formula & case & functional & remark & equilibrium charge state for any Fermi level position in the Ge gap [e] \\
\hline
a regular Ge-Ge bond with added O near the interface of GeO2 on Ge(001) & 1.1 Å into the Ge from interface 1 & HSE06 & one site in one model; shallow levels aren't counted & 0.00 \\
an O vacancy near the interface of HfO2 on Ge(001) & 0.2 Å into the amorphous HfO2 from interface 2, the lower (001) face of Ge against HfO2, at a site bonded to 2 Ge + 1 Hf & HISS & one site in one model; shallow levels aren't counted; includes a wider rearrangement of the stack & 0.00 \\
Ge DB backed by three Ge atoms near the Ge(001)/SiO$_2$ interface & Ge side of interface 2, d = 1.0 Å & HSE06 & one site in one model; shallow levels aren't counted & -1 \\